Simulation summary

GGA-PBEsol predicts that B at a Σ17(530)[001] STGB of bcc Mo (areal solute density 1/0.87 nm⁻²) (remark: the same calculation in r2SCAN missed its lab check) has a segregation energy from an interstitial site in bulk Mo (negative if bound) (most stable site) of -3.19 eV.